DFT results

PBEsol predicts that Zn<sub>2</sub>Ca (Fd-3m) has a room-temperature resistivity of 16.2 uOhm cm. r²SCAN predicts that ordered TaW<sub>0.5</sub>Mo<sub>0.5</sub>As<sub>2</sub> (Amm2) has a room-temperature resistivity of 20.9 uOhm cm. PBEsol gives AlAg (I4<sub>1</sub>/amd) a room-temperature resistivity of 9.4 uOhm cm. r²SCAN gives VW<sub>2</sub>Nb<sub>2</sub>Ta (Cmmm) a room-temperature resistivity of 14.4 uOhm cm.